DFT results

Crystal; Space group; Functional; Computed largest eigenvalue gap in the neighborhood of the Fermi level [eV]; Computed electronic gap between occupied and empty levels [eV]
MgS2O7; P-1; HISS; 9.277; 9.277